formula	symmetry	functional	incompressibility [GPa]
orthorhombic ScVCoB6	Pmma	DFT-r2SCAN	255
Ga3VO7	C2	DFT-r2SCAN	143
hexagonal BaAl(BO3)F2	P63/m	DFT-r2SCAN	79
orthorhombic LiNiMo2N4	Pbcm	DFT-PBEsol	233
cubic Ti3Mn4Al	Im-3m	DFT-r2SCAN	91
monoclinic Fe3PS6	Cm	r2SCAN+rVV10	25
tetragonal AgFeGeO4	I-4	r2SCAN+U	60
orthorhombic NbFeSi	Pnma	DFT-r2SCAN	183
Sc2CBr2	P-3m1	DFT-r2SCAN	34
monoclinic Cu4CrTiO6	Cm	r2SCAN+U	132
cubic Zn6TcO8	Fm-3m	DFT-r2SCAN	161
Cd3IrO6	P21/c	DFT-r2SCAN	149